compound; space group; system; theory; remark; volume [Å^3/atom]
Sn3MgS2Se2; R-3m; -; r2SCAN meta-GGA; -; 24.3
intermetallic Ta5Rh; P4/mmm; -; r2SCAN+SOC; -; 17.2
Ag3SO4F; P-43m; -; HSE06 hybrid DFT; -; 14.4
Mg2SiSe4; I-42m; -; PBEsol+D3; doubtful: it relaxed to a cell whose proportions differ from the given one's by over 8%; 25.5
Al5P3As2; Cm; at 2 GPa; GFN1-xTB (tight binding); -; 20.9
Cd2Mg3ZnTe6; P1; -; vdW-DF-cx; -; 33.6
CuIr3; Cmmm; +1.2% uniaxial strain along [100]; PET-OMat-S (machine-learned potential); -; 14.1
CdLiPTe4; I-4; -2.4% uniaxial strain parallel to [110]; DFT-LDA; -; 30.5